First-principles data

## O₂Si-back-bonded Si dangling bond near the SiO$_2$/Si(111) interface, 1.4 Å into the amorphous SiO2 from interface 1, total charge 0, reaction: Si-H + H′2 → Si-H′ + HH′
HSE06 results
remark: one path at one site in one model; this method missed its lab check
initial-state energy relative to the isolated neutral passivated site and gas-phase H$_2$: 0.19 eV
transition-state energy E$_{TS}$ referenced to the isolated neutral passivated dangling bond and H$_2$(g): 2.23 eV
energy of the final configuration relative to an isolated uncharged passivated centre and one H$_2$ molecule in vacuum: 0.19 eV